- Ag6GeSO8 (I41/amd), (001)-plane biaxial strain: -1%: MS-PBEl strain energy E_s 0.945 meV per atom, average in-plane normal stress (+ tensile, − compressive) -0.831 GPa